Calculated properties

Q: What does PBE+U give for GeHfO4 (#216)?
A: The Hill shear modulus is 18.19 GPa, the Young's modulus (Voigt–Reuss–Hill average) is 51.26 GPa, the elastic modulus C11 is 109.8 GPa, the elastic modulus C12 is 86.00 GPa and the elastic modulus C44 is 24.19 GPa.

Task: estimate the r²SCAN result for ordered Cd0.75Zn0.25Se (#215).
Answer: Hill shear modulus 18.03 GPa, Young's modulus (Voigt–Reuss–Hill average) 48.76 GPa, elastic modulus C11 69.08 GPa, elastic modulus C12 47.93 GPa and elastic modulus C44 25.77 GPa

Task: estimate the SevenNet-l3i5 (machine-learned potential) result for La2ZnTiO6 (#225).
Answer: Hill shear modulus 53.66 GPa, Young's modulus (Voigt–Reuss–Hill average) 145.6 GPa, elastic modulus C11 247.8 GPa, elastic modulus C12 130.5 GPa, elastic modulus C44 50.58 GPa and ν_VRH 0.357

Q: What does PET-MAD-S 1.6 (machine-learned potential) give for LaLiGa3 (#119)?
A: The Hill shear modulus is 39.65 GPa, the Young's modulus (Voigt–Reuss–Hill average) is 98.40 GPa, the elastic modulus C11 is 118.7 GPa, the elastic modulus C12 is 44.38 GPa, the elastic modulus C13 is 39.58 GPa and the elastic modulus C33 is 90.53 GPa.

Q: What does PET-OMat-S (machine-learned potential) give for Sr2CuCrO4 (#123) (remark: not the ground state)?
A: The Hill shear modulus is 65.56 GPa, the Young's modulus (Voigt–Reuss–Hill average) is 162.7 GPa, the elastic modulus C11 is 243.8 GPa, the elastic modulus C12 is 104.7 GPa, the elastic modulus C13 is 35.34 GPa and the elastic modulus C33 is 153.7 GPa.

Task: estimate the rigid-ion Morse (force field) result for Zn2SnGeO6 (#146).
Answer: Hill shear modulus 71.88 GPa, Young's modulus (Voigt–Reuss–Hill average) 188.3 GPa, elastic modulus C11 332.6 GPa, elastic modulus C12 131.2 GPa, elastic modulus C13 80.48 GPa and elastic modulus C33 259.0 GPa

Task: estimate the EAM (force field) result for Fe5Co4Pd (#83).
Answer: Hill shear modulus 66.64 GPa, Young's modulus (Voigt–Reuss–Hill average) 178.6 GPa, elastic modulus C11 281.9 GPa, elastic modulus C12 107.2 GPa, elastic modulus C13 168.3 GPa and elastic modulus C33 221.8 GPa

Task: estimate the SevenNet-l3i5 (machine-learned potential) result for ScGaSi2O7 (#5).
Answer: Hill shear modulus 67.93 GPa, Young's modulus (Voigt–Reuss–Hill average) 178.1 GPa, ν_VRH 0.311, longitudinal sound speed in the polycrystalline material 8.049 km/s, isotropic aggregate VS 4.216 km/s and θD^el 628.0 K